First-principles data

Cs4Ta2S11 (Pca21) | r2SCAN+rVV10 | self-trapped hole level depth: 0.66 eV | energy gain upon hole self-trapping: 0.28 eV
Nb$_2$KrF$_{12}$ (No. 12) | r2SCAN+rVV10 | formation energy from the elements: -2.7 eV/atom
Sr$_2$ZnO$_3$ (No. 44) | r2SCAN | atomic volume: 15 Å3/atom
PdPtZnPb (No. 63) | r2SCAN | shear modulus G: 37 GPa | elastic modulus (E): 101 GPa
HfZr2N (Cmc21), (021) surface | r2SCAN | specific surface energy: 2.2 J/m^2
FeCoNi$_2$ (No. 123), (1 1 1) facet | r2SCAN | specific surface energy: 2.4 J/m^2
BeSO$_4$ (No. 155) | HSE06 | calculated bandgap: 8.4 eV
Zn$_2$PtO$_4$ (No. 74) | HSE06 | formation energy from the elements: -1.1 eV/atom
Pd$_3$Au$_2$Hg$_2$Cd$_4$ (No. 139), (0 0 1) facet | RPBE | O adsorption energy (RPBE): 2.30 eV | E$_{ads}$ of OOH (RPBE): 4.03 eV | ΔE(*O) − ΔE(*OOH) (GGA-RPBE): -1.73 eV
PbCd$_2$S$_3$ (No. 31), carriers: holes | HSE06 with spin-orbit coupling where it matters, averaged at 300 K, over all directions | HSE06 mean hole effective mass m$_h$*: 0.69 mₑ
Rb$_3$HoO$_3$ (No. 12) | r2SCAN | atomic volume: 24 Å3/atom
Sr2SnGeO6 (I4/m) | HSE06 | calculated direct gap E$_g$^dir: 2.98 eV | calculated SOC-corrected band gap: 2.98 eV
Zr2Ge (I4/mcm), (332) surface | r2SCAN | electron work function: 4.0 eV
InSi$_{18}$As$_6$ (No. 12) | r2SCAN | shear modulus G: 20 GPa | elastic modulus (E): 51 GPa
Rb2Cu2ThS4 (C2/m) | HSE06 | calculated SOC-corrected band gap: 2.10 eV | energy above the lowest-energy combination of other phases: 11 meV/atom
Be$_3$Ga$_2$Si$_6$O$_{18}$ (No. 192) | r2SCAN | shear modulus G: 73 GPa | elastic modulus (E): 193 GPa
Ca6Sc2O9 (P-31m), (2-1-12) surface | r2SCAN | VBM depth below vacuum: 4.5 eV
Ca4TiSn3O12 (R-3) | r2SCAN | shear modulus G: 62 GPa | elastic modulus (E): 162 GPa
TiFeCo$_2$ (No. 123), without spin polarization | r2SCAN | formation energy from the elements: 0.1 eV/atom
K$_7$SrAl$_8$O$_{15}$N (No. 2), (0 1 -1) facet | r2SCAN | specific surface energy: 1.1 J/m^2
V5O6 (C2/m), ion: Cu, by: interstitial, directions: 1 | HSE06 (on a learned potential's structures, which DFT didn't relax again where its forces were small, with any size correction from that potential's own relaxations, and in HSE06's lattice) | copper interstitial migration energy along the most favorable pathway (HSE06): 3.31 eV
VNiPt$_2$ (No. 123), neutral Ni monovacancy, Ni-rich chemical potentials | r2SCAN | energy of formation: 1.4 eV
NiGe$_{64}$ (No. 166) | r2SCAN | shear modulus G: 53 GPa | elastic modulus (E): 128 GPa
NdGaO3 (R-3c) | r2SCAN | hydrogenic donor binding energy: 10.9 meV | hydrogenic donor radius: 21.5 Å | effective static dielectric constant seen by a point charge: 31.3